Computed values

compound  space group  functional  remark  TO phonon frequency at Γ [cm^-1]
BiTeI  #156  LDA  the highest polar mode's  152